| compound | symmetry | theory | remark | result |
|---|---|---|---|---|
| PbTlI3 | #63 | HSE06+SOC | - | σa/τ (undoped, 900 K) 3.7e-05 ×10¹⁸ per Ω m s; intrinsic σ/τ along b at 900 K 1.6e-05 ×10¹⁸ per Ω m s; c-axis electrical conductivity per relaxation time σ/τ of the undoped material at 900 K 2.6e-05 ×10¹⁸ per Ω m s |
| HfCu2Se3 | #12 | r2SCAN+SOC | The undoped crystal's own electrons and holes change the coefficient by 10 μV/K or more up to 10¹⁸ per cm³ at 600 K and up to 10¹⁹ at 900 K, and the second set's often at heavier doping and lower temperature too. Those values, of which some even have their sign reversed, hang on the gap, and on giving electrons and holes the same relaxation time. r2SCAN usually makes a gap too narrow | undoped electrical conductivity over relaxation time at 300 K 2.5e-06 ×10¹⁸ per Ω m s |
| La3BO3S3 | #2 | r2SCAN+SOC | - | undoped electrical conductivity over relaxation time at 900 K 2.8e-05 ×10¹⁸ per Ω m s |
| Ag2SiS3 | #14 | r2SCAN+SOC | - | undoped electrical conductivity over relaxation time at 900 K 0.00010 ×10¹⁸ per Ω m s |
| PtK2As2 | #63 | r2SCAN+SOC | The undoped crystal's own electrons and holes change the coefficient by 10 μV/K or more up to 10¹⁸ per cm³ at 300 K, up to 10²⁰ at 600 K and up to 10²⁰ at 900 K, and the second set's often at heavier doping and lower temperature too. Those values, of which some even have their sign reversed, hang on the gap, and on giving electrons and holes the same relaxation time. r2SCAN usually makes a gap too narrow | σa/τ (undoped, 300 K) 0.025 ×10¹⁸ per Ω m s; σa/τ (undoped, 600 K) 1.5 ×10¹⁸ per Ω m s; intrinsic σ/τ along b at 300 K 0.0015 ×10¹⁸ per Ω m s |
| ZrCuNaS3 | #63 | HSE06+SOC | - | σa/τ (undoped, 600 K) 3.1e-05 ×10¹⁸ per Ω m s; intrinsic σ/τ along b at 600 K 1e-06 ×10¹⁸ per Ω m s; c-axis electrical conductivity per relaxation time σ/τ of the undoped material at 600 K 6.1e-06 ×10¹⁸ per Ω m s |
| ordoñezite (ZnSb2O6) | - | r2SCAN+SOC | - | σa/τ (undoped, 900 K) 0.00053 ×10¹⁸ per Ω m s; c-axis electrical conductivity per relaxation time σ/τ of the undoped material at 900 K 0.00054 ×10¹⁸ per Ω m s |
| Cu2YLaO2S2 | #99 | r2SCAN+SOC | - | undoped electrical conductivity over relaxation time at 900 K 5.2e-05 ×10¹⁸ per Ω m s |
| Ca3TeSe2 | #164 | HSE06+SOC | - | undoped electrical conductivity over relaxation time at 900 K 2.3e-05 ×10¹⁸ per Ω m s |
| Ge3As2Te6 | #160 | r2SCAN+SOC | The undoped crystal's own electrons and holes change the coefficient by 10 μV/K or more up to 10²⁰ per cm³ at 300 K, up to 10²⁰ at 600 K and up to 10²⁰ at 900 K, and the second set's often at heavier doping and lower temperature too. Those values hang on the overlap, and on giving electrons and holes the same relaxation time. r2SCAN can close a real gap. HSE06 gives these bands no gap | c-axis electrical conductivity per relaxation time σ/τ of the undoped material at 300 K 9.8 ×10¹⁸ per Ω m s; c-axis electrical conductivity per relaxation time σ/τ of the undoped material at 600 K 12 ×10¹⁸ per Ω m s; c-axis electrical conductivity per relaxation time σ/τ of the undoped material at 900 K 14 ×10¹⁸ per Ω m s |
| HfTe5 | #63 | r2SCAN+SOC | The undoped crystal's own electrons and holes change the coefficient by 10 μV/K or more up to 10¹⁹ per cm³ at 300 K, up to 10²⁰ at 600 K and up to 10²⁰ at 900 K, and the second set's often at heavier doping and lower temperature too. Those values, of which some even have their sign reversed, hang on the overlap, and on giving electrons and holes the same relaxation time. r2SCAN can close a real gap. HSE06 gives these bands a gap of 0.06 eV | σa/τ (undoped, 300 K) 5.0 ×10¹⁸ per Ω m s; σa/τ (undoped, 600 K) 18 ×10¹⁸ per Ω m s; σa/τ (undoped, 900 K) 38 ×10¹⁸ per Ω m s; intrinsic σ/τ along b at 600 K 0.22 ×10¹⁸ per Ω m s; intrinsic σ/τ along b at 900 K 0.44 ×10¹⁸ per Ω m s |
| AgSr2SbO6 | #14 | r2SCAN+SOC | The undoped crystal's own electrons and holes change the coefficient by 10 μV/K or more up to 10¹⁸ per cm³ at 900 K, and the second set's often at heavier doping and lower temperature too. Those values hang on the gap, and on giving electrons and holes the same relaxation time. r2SCAN usually makes a gap too narrow | undoped conductivity-to-relaxation-time ratio in the third most conductive principal direction at 900 K 0.00042 ×10¹⁸ per Ω m s |
| alpha-FeP4 | #14 | r2SCAN+SOC | The undoped crystal's own electrons and holes change the coefficient by 10 μV/K or more up to 10¹⁸ per cm³ at 900 K, and the second set's often at heavier doping and lower temperature too. Those values hang on the gap, and on giving electrons and holes the same relaxation time. r2SCAN usually makes a gap too narrow | undoped electrical conductivity over relaxation time at 600 K 6.6e-05 ×10¹⁸ per Ω m s; undoped electrical conductivity over relaxation time at 900 K 0.0061 ×10¹⁸ per Ω m s |
| WSe2 | #187 | r2SCAN+SOC | The undoped crystal's own electrons and holes change the coefficient by 10 μV/K or more up to 10¹⁸ per cm³ at 900 K, and the second set's often at heavier doping and lower temperature too. Those values hang on the gap, and on giving electrons and holes the same relaxation time. r2SCAN usually makes a gap too narrow. HSE06 gives these bands a gap of 1.46 eV | c-axis electrical conductivity per relaxation time σ/τ of the undoped material at 600 K 8e-05 ×10¹⁸ per Ω m s; c-axis electrical conductivity per relaxation time σ/τ of the undoped material at 900 K 0.0051 ×10¹⁸ per Ω m s |
| CuLa3GeS7 | #173 | r2SCAN+SOC | - | σa/τ (undoped, 900 K) 1.9e-05 ×10¹⁸ per Ω m s; c-axis electrical conductivity per relaxation time σ/τ of the undoped material at 900 K 4.1e-05 ×10¹⁸ per Ω m s |
| SnCdCu2Se2S2 | #42 | HSE06+SOC | - | σa/τ (undoped, 600 K) 0.0012 ×10¹⁸ per Ω m s; σa/τ (undoped, 900 K) 0.033 ×10¹⁸ per Ω m s; intrinsic σ/τ along b at 600 K 0.0013 ×10¹⁸ per Ω m s; intrinsic σ/τ along b at 900 K 0.036 ×10¹⁸ per Ω m s; c-axis electrical conductivity per relaxation time σ/τ of the undoped material at 600 K 0.0014 ×10¹⁸ per Ω m s; c-axis electrical conductivity per relaxation time σ/τ of the undoped material at 900 K 0.038 ×10¹⁸ per Ω m s |
| In2Sn3S7 | P21/m | r2SCAN+SOC | The undoped crystal's own electrons and holes change the coefficient by 10 μV/K or more up to 10¹⁸ per cm³ at 600 K and up to 10¹⁹ at 900 K, and the second set's often at heavier doping and lower temperature too. Those values hang on the gap, and on giving electrons and holes the same relaxation time. r2SCAN usually makes a gap too narrow. HSE06 gives these bands a gap of 1.02 eV | undoped conductivity-to-relaxation-time ratio in the third most conductive principal direction at 300 K 3.8e-06 ×10¹⁸ per Ω m s |
| SnN2S2 | C2/m | r2SCAN+SOC | - | conductivity-to-relaxation-time ratio (undoped, most conductive direction, 900 K) 0.00025 ×10¹⁸ per Ω m s; σ2/τ (undoped, 900 K) 0.00023 ×10¹⁸ per Ω m s; undoped conductivity-to-relaxation-time ratio in the third most conductive principal direction at 900 K 6.4e-07 ×10¹⁸ per Ω m s |
| Ge7Si25 | #1 | HSE06+SOC | - | undoped conductivity-to-relaxation-time ratio in the third most conductive principal direction at 900 K 0.020 ×10¹⁸ per Ω m s |
| stibnite Sb2S3 | - | r2SCAN+SOC | - | undoped electrical conductivity over relaxation time at 600 K 9.1e-06 ×10¹⁸ per Ω m s |
| Sc2O2Se | P63/mmc | HSE06+SOC | - | σa/τ (undoped, 900 K) 2.8e-05 ×10¹⁸ per Ω m s; c-axis electrical conductivity per relaxation time σ/τ of the undoped material at 900 K 8.5e-06 ×10¹⁸ per Ω m s |
| K2CuVS4 | Fddd | r2SCAN+SOC | The undoped crystal's own electrons and holes change the coefficient by 10 μV/K or more up to 10¹⁸ per cm³ at 900 K, and the second set's often at heavier doping and lower temperature too. Those values hang on the gap, and on giving electrons and holes the same relaxation time. r2SCAN usually makes a gap too narrow. HSE06 gives these bands a gap of 2.29 eV | undoped electrical conductivity over relaxation time at 600 K 1.3e-05 ×10¹⁸ per Ω m s |
| Bi4GeTe7 | P-3m1 | r2SCAN+SOC | The undoped crystal's own electrons and holes change the coefficient by 10 μV/K or more up to 10¹⁹ per cm³ at 300 K, up to 10²⁰ at 600 K and up to 10²⁰ at 900 K, and the second set's often at heavier doping and lower temperature too. Those values hang on the gap, and on giving electrons and holes the same relaxation time. r2SCAN can close a real gap. HSE06 gives these bands a gap of 0.01 eV | c-axis electrical conductivity per relaxation time σ/τ of the undoped material at 300 K 0.070 ×10¹⁸ per Ω m s; c-axis electrical conductivity per relaxation time σ/τ of the undoped material at 600 K 0.55 ×10¹⁸ per Ω m s |
| Mg5BaSb4 | #164 | HSE06+SOC | - | undoped electrical conductivity over relaxation time at 300 K 6.7e-06 ×10¹⁸ per Ω m s |
| Cu2Y2O2SeS | #99 | r2SCAN+SOC | - | undoped electrical conductivity over relaxation time at 900 K 7.7e-05 ×10¹⁸ per Ω m s |
| AgCu2SbS4 | I-42m | HSE06+SOC | - | undoped electrical conductivity over relaxation time at 600 K 0.0029 ×10¹⁸ per Ω m s; undoped electrical conductivity over relaxation time at 900 K 0.058 ×10¹⁸ per Ω m s |
| Sr4AsNTe | Cmcm | r2SCAN+SOC | The undoped crystal's own electrons and holes change the coefficient by 10 μV/K or more up to 10¹⁹ per cm³ at 900 K, and the second set's often at heavier doping and lower temperature too. Those values hang on the gap, and on giving electrons and holes the same relaxation time. r2SCAN usually makes a gap too narrow. HSE06 gives these bands a gap of 1.13 eV | σa/τ (undoped, 300 K) 4.5e-06 ×10¹⁸ per Ω m s; intrinsic σ/τ along b at 300 K 1.3e-06 ×10¹⁸ per Ω m s; c-axis electrical conductivity per relaxation time σ/τ of the undoped material at 300 K 4.4e-06 ×10¹⁸ per Ω m s |
| Ba2BiInS5 | Cmc21 | HSE06+SOC | - | σa/τ (undoped, 900 K) 5.7e-05 ×10¹⁸ per Ω m s; intrinsic σ/τ along b at 900 K 6.5e-06 ×10¹⁸ per Ω m s; c-axis electrical conductivity per relaxation time σ/τ of the undoped material at 900 K 1.6e-05 ×10¹⁸ per Ω m s |
| SrBa4Te5 | #166 | HSE06+SOC | - | c-axis electrical conductivity per relaxation time σ/τ of the undoped material at 900 K 2.6e-05 ×10¹⁸ per Ω m s |
| 2H-MoSe2 | #194 | HSE06+SOC | - | undoped electrical conductivity over relaxation time at 600 K 1.5e-05 ×10¹⁸ per Ω m s |
| GaPt2Ti2Sb | #122 | HSE06+SOC | - | σa/τ (undoped, 600 K) 2.8e-05 ×10¹⁸ per Ω m s; σa/τ (undoped, 900 K) 0.0039 ×10¹⁸ per Ω m s; c-axis electrical conductivity per relaxation time σ/τ of the undoped material at 600 K 2.4e-05 ×10¹⁸ per Ω m s; c-axis electrical conductivity per relaxation time σ/τ of the undoped material at 900 K 0.0030 ×10¹⁸ per Ω m s |
| SnZnO2 | #12 | r2SCAN+SOC | - | conductivity-to-relaxation-time ratio (undoped, most conductive direction, 900 K) 0.00012 ×10¹⁸ per Ω m s; σ2/τ (undoped, 900 K) 0.00011 ×10¹⁸ per Ω m s; undoped conductivity-to-relaxation-time ratio in the third most conductive principal direction at 900 K 5.7e-05 ×10¹⁸ per Ω m s |